DFT results

DD-r2SCAN run on monoclinic hafnium(IV) oxide (space group P21/c), Pb_Hf, spin magnetic moments of 0 and 1 μB in charge states 0 and -1, respectively (remark: one charge is never the lowest (negative U)) finished: generalised configuration coordinate offset ΔQ between the 0 and -1 charge states = 1.81 amu^½ Å, maximum displacement of any atom between the q = 0 and q = -1 geometries = 0.15 Å
r2SCAN run on alpha-quartz silicon(IV) oxide, O_i-H_i complex, net magnetization 1 μB (q = 0), 0 μB (q = -1), metastable geometry for q = -1 finished: generalised configuration coordinate offset ΔQ between the 0 and -1 charge states = 3.08 amu^½ Å, maximum displacement of any atom between the q = 0 and q = -1 geometries = 0.53 Å
r2SCAN run on beta-trisilicon tetranitride (space group P63/m), Ir_i, net magnetization 1 μB (q = -2), 0 μB (q = -3), metastable geometry for q = -2 (remark: one charge is never the lowest (negative U)) finished: generalised configuration coordinate offset ΔQ between the -2 and -3 charge states = 3.08 amu^½ Å, maximum displacement of any atom between the q = -2 and q = -3 geometries = 0.26 Å
HSE06 run on diamond cubic elemental silicon, Pt_Si, spin magnetic moments of 0 and 1 μB in charge states 0 and -1, respectively (remark: the spin is unsure) finished: generalised configuration coordinate offset ΔQ between the 0 and -1 charge states = 2.49 amu^½ Å, maximum displacement of any atom between the q = 0 and q = -1 geometries = 0.15 Å